## monoclinic Sr₂HfSnO₆ (strontium hafnium tin oxide) (space group C2/m), with the lattice vectors of Sr₂TiSnO₆
DFT-r2SCAN results
mean NN distance: 2.099 angstrom
mean Hf-site bond distance (CN = 6): 2.032 angstrom

## antiperovskite Sc3InN (space group Pm-3m), -3.6% uniaxial strain along [110], other dimensions held
DFT-r2SCAN results
mean NN distance: 2.365 angstrom
shortest Sc–neighbor distance in the first coordination shell: 2.188 angstrom
longest Sc bond length in the first coordination shell: 2.227 angstrom